Simulation summary

- bare (110)-oriented tungsten surface, surface W atom (bonded to 10 W, and to C of the adsorbate; level with the adsorbate-free surface's top heavy atom; one of 2 alike) beside intact adsorbed PhSH, coverage 0.88 per nm²: r2SCAN ΔSCF on r2SCAN+rVV10 geometries (remark: its lab check passed, but had no case like this; at best metastable, as a reacted form is lower) W 4f7/2 core-level binding energy relative to EF (calibrated against one experimental peak) 31.20 eV, binding energy offset of the tungsten 4f7/2 photoemission peak from the substrate's own peak -0.20 eV, W 4f7/2 CLS in the initial-state approximation, relative to the substrate peak -0.07 eV, final-state (screening) contribution to the W 4f7/2 binding energy shift from the substrate line -0.13 eV